ScAlN2 in P4/mmm (+0.8% biaxial strain in the (001) plane) was studied in N12, where its V/N equals 10 Å^3/atom. Within PET-MAD-S 1.6 (machine-learned potential), tetragonal ZnScAsO in P4/nmm is found to have a V/N of 16 Å^3/atom. orthorhombic SnCdSTe in Pmm2 (keeping the CdHgSTe lattice) was studied in r2SCAN, where its average nearest-neighbour interatomic distance equals 2.590 Å and its mean distance between the tin site and the 4 closest atoms equals 2.811 Å. Within HSE06, cubic AlMoMnW in F-43m is found to have a lowest Γ-point phonon frequency excluding acoustic modes (imaginary reported as negative) of 176.5 cm^-1. Within r2SCAN+rVV10, monoclinic Pt2HfS6 in C2/m is found to have a calculated lowest direct band-gap energy E_dir of 1.422 eV. tetragonal In2MgSr3 in P4/mmm was studied in PET-OMat-S (machine-learned potential), where its V/N equals 35 Å^3/atom. monoclinic ordered CaCu2Se0.5S1.5 in Cm was studied in HSE06, where its mass density equals 4.679 g/cc, its average nearest-neighbour interatomic distance equals 2.485 Å, its a equals 14.87 Å, its unit-cell parameter b equals 3.977 Å, its c lattice constant equals 6.896 Å and its lattice parameter β (conventional cell) equals 117.5 deg. trigonal Ga5Sb3N6As2 in P3m1 (keeping the Ga5Al3N6As2 lattice) was studied in HSE06, where its near-Fermi-level density of states (DOS, window half-width ≈ 0.4 eV) equals 0.141 states/eV per atom. monoclinic Al2SrO4 in P21/m was studied in r2SCAN, where its mean separation ⟨d⟩ between strontium and its 7 closest neighbors equals 2.539 Å. tetragonal Al2CO in I-42d (uniaxially strained by +2% along [100]) was studied in PET-OMAD-S (machine-learned potential), where its mean κ_lat (T = 300 K) equals 37.37 W/m-K, its lattice thermal conductivity perpendicular to the c axis at 300 K equals 36.22 W/m-K, its c-axis κ_lat at 300 K equals 39.68 W/m-K and its directionally averaged lattice thermal conductivity at 300 K without isotope scattering equals 37.43 W/m-K. Within PET-OMat-S (machine-learned potential), Ti2Pt2NiCuAl2 in P-4m2 is found to have a V/N of 14 Å^3/atom. Within r2SCAN, hexagonal Al3Ti4 in P6/mmm (+4.5% shear, axes [1-100] and [0001]) is found to have an average nearest-neighbour interatomic distance of 2.559 Å, a shortest Al nearest-neighbour distance of 2.574 Å and a maximum distance from Al to its first-shell neighbors of 2.937 Å.